step CH3OH* → CH2OH* + H* on hfac-precovered Ir(111) (1.9 hfac/nm²), 1.61 nm² cell, hfac: hexafluoroacetylacetonate by rev-vdW-DF2 (remark: this method missed its lab check on clean surfaces' barriers; the clean surface's cell may differ in width) -> change in transition-state energy from the clean surface, with both energies relative to the gas 0.01 eV
reaction Ru(PhEt)(chd)* → Ru(PhEt)* + chd* on Ru(0001) precovered with 0.6 PhEt per nm², 1.59 nm² cell, PhEt: ethylbenzene, chd: 1,3-cyclohexadiene by RPBE//rev-vdW-DF2 (remark: the barrier may be too high, as the path starts above the reactants' lowest state; the clean surface's value is doubtful; further bonds break past the saddle; it binds differently on the clean surface) -> change in transition-state energy from the clean surface, with both energies relative to the gas 2.85 eV
reaction Ni(dmap)2* → Ni(CH3N(CH3)CH2C(CH3)O)(dmap)* + H* on Ni/Si-terminated NiSi(111) precovered with 3.9 I per nm², 1.54 nm² cell, dmap: 1-dimethylamino-2-propoxide by rev-vdW-DF2 (remark: this method missed its lab check on clean surfaces' barriers; the saddle has no imaginary mode on a rigid slab; the clean surface was searched harder than the layer) -> change in transition-state energy from the clean surface, with both energies relative to the gas 1.19 eV
dissociation of adsorbed H2 into 2 adsorbed H on Al-terminated Al3Ta(110) precovered with I at 2.9 atoms/nm², A = 1.4 nm² by RPBE//rev-vdW-DF2 (remark: the saddle is mainly another motion than the bond's breaking; it binds differently on the clean surface) -> change in transition-state energy from the clean surface, with both energies relative to the gas -0.24 eV